DFT results

Formula  Case  Theory  Remark  Result
α-cristobalite SiO2(101) with 4.9 single silanols per nm²  reaction O-H* + SiMe3Cl → O-SiMe2Cl* + CH4 (first ligand exchange), 1.63 nm² cell  RPBE//r2SCAN+rVV10  not checked against measurements; other bonds change too  E_rxn (separated products vs. separated reactants) -1.08 eV; energy of reaction from isolated reactants to adsorbed products, before any product desorbs -1.03 eV; E_des of the gaseous product -0.04 eV
amorphous InGaZnO4 (cooled at 3 K/ps)  Zn atom (bonded to 4 O; to 5 O without the defect; 2.32 Å from the defect) at an O vacancy (charge 0; the missing O was bonded to 1 In, 1 Ga and 2 Zn; nearest metals Zn at 1.7 Å, Ga at 1.8 Å, Zn at 2.3 Å, In at 2.4 Å and Zn at 2.9 Å)  LAK on r2SCAN geometries  such values missed their lab check; a learned potential made the glass  zinc-67 quadrupolar coupling C_Q 20.6 MHz